First-principles data

When gaseous BCl2(hfac) (name: dichloro(hexafluoroacetylacetonato)borane) is calculated with ωB97X-D3(BJ), the Hirshfeld charge on the B atom is 0.15 e, the least positive Hirshfeld charge on one Cl atom is -0.15 e, the most positive Hirshfeld charge on one Cl atom is -0.14 e and the Hirshfeld charge on the hexafluoroacetylacetonato ligand is 0.14 e.
We ran ωB97X-D3(BJ) on gaseous BMe2(CH2SiMe3)⁺ (doublet, cation of: dimethyl(trimethylsilylmethyl)borane) and found that its Hirshfeld charge on the B atom is 0.24 e, its least positive Hirshfeld charge on one methyl ligand is 0.04 e, its most positive Hirshfeld charge on one methyl ligand is 0.11 e, its Hirshfeld charge on the trimethylsilylmethyl ligand is 0.62 e, its Hirshfeld spin population on the B atom is 0.11 and its lowest Hirshfeld spin population on one methyl ligand is 0.01.